Computed values

Experiment gives unstrained MgSe (zinc blende, F-43m) a band gap of 4.05 eV (300 K). With DD-r2SCANH, we obtain for rock-salt magnesium selenide (under uniaxial strain of +3.6% in the [001] direction, other dimensions fixed) a theoretical smallest direct gap of 3.955 eV. Calculations on In3Ga5Se5S3 in P3m1 ((0001) biaxial strain, ε = +0.75%) with B1WC yield a theoretical smallest direct gap of 1.428 eV. Calculations on Na2LaYSe4 in P2/m with r2SCAN0 yield a theoretical smallest direct gap of 3.783 eV. With HSE, we obtain for Ga3BP4 in R3m (uniaxial [0001] strain of -2%) a theoretical smallest direct gap of 1.505 eV. Calculations on Mg4CdTe5 in R3m with r²SCAN yield a theoretical smallest direct gap of 2.232 eV. With MGGAC, we obtain for Cd3Se2Te in P3m1 (+3% biaxial strain parallel to (0001), zero out-of-plane strain) a theoretical smallest direct gap of 1.307 eV. Calculations on Pb3ZnS2Te2 in R3m with HSE yield a theoretical smallest direct gap of 1.580 eV. Measurements on ZnSiAs2 (chalcopyrite, I-42d) find a smallest direct gap of 2.13 eV (300 K, A transition, pseudodirect material). With HISS, we obtain for ZnSiAs2 in Pna21 a theoretical smallest direct gap of 2.192 eV. With HSE, we obtain for SrAl2Te4 in I422 a theoretical smallest direct gap of 2.329 eV. With r2SCAN50, we obtain for GaAl3P2As2 in Pmm2 (3 GPa) a theoretical smallest direct gap of 4.127 eV. With HSE, we obtain for Ca4SnN4 in P-1 (in the unit cell of Ca4TiN4) a theoretical smallest direct gap of 2.231 eV. With GGA-PBEsol, we obtain for KRhSe2 in R-3m a theoretical smallest direct gap of 0.894 eV.